First-principles data

With r2SCAN, we obtain for InAlP2 (P-4m2) with Zn on 3.12% of the In sites (3.4×10²⁰ cm⁻³) (ordered alloy, periodic array of neutral dopants, at the undoped r2SCAN lattice, no spin-orbit coupling) (remark: the same calculation in HSE06 missed its lab check) a calculated Eg(charged) − Eg(neutral) for the undoped host with as many holes in jellium of 0.014 eV, an optical effective mass for the same hole doping modelled by a uniform neutralising background instead of dopants of 0.590 m_e and an unscreened plasma energy Ep of the host crystal with the same hole density compensated by jellium instead of dopant ions of 0.892 eV. With TASK on r²SCAN+rVV10 geometries, we obtain for hexagonal 2H-WS2 (P63/mmc) with S sites 1% occupied by N (3.7×10²⁰ dopants/cm³) (bulk layered crystal, periodic array of neutral dopants, at the undoped r2SCAN+rVV10 lattice, no spin-orbit coupling) (remark: the same calculation in HSE06 missed its lab check) a calculated Eg(charged) − Eg(neutral) for the undoped host with as many holes in jellium of 0.003 eV, an optical effective mass for the same hole doping modelled by a uniform neutralising background instead of dopants of 0.686 m_e and an unscreened plasma energy Ep of the host crystal with the same hole density compensated by jellium instead of dopant ions of 0.859 eV. With r²SCAN on r²SCAN+rVV10 geometries, we obtain for hexagonal 2H-MoSe2 (P63/mmc) with Se sites 1% occupied by Br (3.2×10²⁰ dopants/cm³) (bulk layered crystal, periodic array of neutral dopants, at the undoped r2SCAN+rVV10 lattice, no spin-orbit coupling) (remark: the same calculation in HSE06 missed its lab check) a calculated bandgap shift of the undoped host with the same number of added electrons and a uniform compensating background of -0.001 eV. Calculations on bulk GaP (F-43m) in which 1.56% of the phosphorus sites are occupied by selenium (impurity density 3.9×10²⁰ cm⁻³) (periodic array of neutral dopants, at the undoped r2SCAN lattice, no spin-orbit coupling) with LAK on r²SCAN geometries (remark: the same calculation in HSE06 missed its lab check) yield a calculated bandgap shift of the undoped host with the same number of added electrons and a uniform compensating background of 0.001 eV. With TASK on r²SCAN geometries, we obtain for AlAs (F-43m) with Mg on 3.12% of the Al sites (6.8×10²⁰ cm⁻³) (periodic array of neutral dopants, at the undoped r2SCAN lattice, no spin-orbit coupling) (remark: the same calculation in HSE06 missed its lab check) a calculated Eg(charged) − Eg(neutral) for the undoped host with as many holes in jellium of 0.028 eV, an optical effective mass for the same hole doping modelled by a uniform neutralising background instead of dopants of 0.557 m_e and an unscreened plasma energy Ep of the host crystal with the same hole density compensated by jellium instead of dopant ions of 1.30 eV.